{"compound": "SnO2(110) (P42/mnm)/RuSb2(101) (Pnnm) stack", "method": "r2SCAN+rVV10", "work of separation per unit area [J m-2]": 1.61, "shortest nearest-neighbor distance across the interface [angstrom]": 2.05, "interface dipole [eV]": 1.11}
{"compound": "Fm-3m KCl(100) on Immm CsO(010)", "method": "r2SCAN+rVV10", "work of separation per unit area [J m-2]": 0.371, "shortest nearest-neighbor distance across the interface [angstrom]": 2.51, "interface dipole [eV]": 0.317}
{"compound": "F-43m ZnTe(110) on F-43m CuI(110)", "method": "r2SCAN+rVV10 with HSE06 band edges", "VBO (ZnTe − CuI) [eV]": 0.103, "CBO (ZnTe − CuI) [eV]": -0.419}
{"compound": "rock-salt ZnS", "space_group": "Fm-3m", "method": "r²SCAN", "density ρ [g/cm3]": 4.99, "E_compound − E_competing phases [meV atom⁻¹]": 311, "atomization energy per atom [eV atom⁻¹]": 2.88, "observed": "ZnS (phase not stated): density = 4.1 g/cm³; ZnS (zinc blende, F-43m): cohesive energy = 609 kJ/mol"}
{"compound": "NbS2 contact to 1L-TiS3", "method": "r2SCAN+rVV10 with HSE06 band edges", "remark": "this method failed a lab check: a barrier's change between two contacts, against spectra", "Schottky barrier to the conduction band [eV]": 0.943, "Schottky barrier to the valence band [eV]": 0.172}
{"compound": "AlN(10-10) (P63mc)/CsAgO(100) (I4/m) stack, coincidence cell 2", "method": "r2SCAN+rVV10", "work of separation per unit area [J m-2]": 1.08, "shortest nearest-neighbor distance across the interface [angstrom]": 1.73, "interface dipole [eV]": 1.75}
{"compound": "NaCl(110) (Fm-3m)/CuAlO2(10-10) (P63/mmc) stack, coincidence cell 2", "method": "r2SCAN+rVV10", "work of separation per unit area [J m-2]": 0.379, "shortest nearest-neighbor distance across the interface [angstrom]": 2.43, "interface dipole [eV]": -1.38}
{"compound": "TiVO3", "space_group": "R-3", "method": "r²SCAN", "V/N [A^3/atom]": 10.3}
{"compound": "CsF(100) (Fm-3m)/CdS(100) (F-43m) heterojunction", "method": "r2SCAN+rVV10 with HSE06 band edges", "VBO (CsF − CdS) [eV]": -2.56, "CBO (CsF − CdS) [eV]": 2.67}
{"compound": "NbSb2(20-1) (C2/m) contact to AlN(11-20) (P63mc)", "method": "r2SCAN+rVV10 with HSE06 band edges", "remark": "this method failed a lab check: a barrier's change between two metals on one substrate", "Schottky barrier to the conduction band [eV]": 2.95, "Schottky barrier to the valence band [eV]": 2.69}
{"compound": "ZnS(110) (F-43m)/Ca2GeO4(010) (Pnma) heterojunction", "method": "r2SCAN+rVV10 with HSE06 band edges", "VBO (ZnS − Ca2GeO4) [eV]": 1.80, "CBO (ZnS − Ca2GeO4) [eV]": -0.247}
{"compound": "GeO2(100) (P42/mnm)/Si3N4(10-10) (P63/m) heterojunction, coincidence cell 2", "method": "r2SCAN+rVV10 with HSE06 band edges", "VBO (GeO2 − Si3N4) [eV]": -3.11, "CBO (GeO2 − Si3N4) [eV]": -5.15}
{"compound": "P63/mmc NbSe2(0001) on I41md NbP(101)", "method": "r2SCAN+rVV10", "work of separation per unit area [J m-2]": 1.21, "shortest nearest-neighbor distance across the interface [angstrom]": 2.34, "Φ(NbSe2) − Φ(NbP) [eV]": 1.22}
{"compound": "Sc3InN(100) (Pm-3m)/MgO(100) (Fm-3m) stack", "method": "r2SCAN+rVV10", "shortest nearest-neighbor distance across the interface [angstrom]": 2.32, "interface dipole [eV]": 1.84}
{"compound": "CoSi(111) (P213)/NiTe2(0001) (P-3m1) stack", "method": "r2SCAN+rVV10", "work of separation per unit area [J m-2]": 1.94, "shortest nearest-neighbor distance across the interface [angstrom]": 2.47, "Φ(CoSi) − Φ(NiTe2) [eV]": 0.356}
{"compound": "Si3N4(10-10) (P31c)/La3TaO7(001) (Cmcm) heterojunction", "method": "r2SCAN+rVV10 with HSE06 band edges", "VBO (Si3N4 − La3TaO7) [eV]": 0.958, "CBO (Si3N4 − La3TaO7) [eV]": 2.17}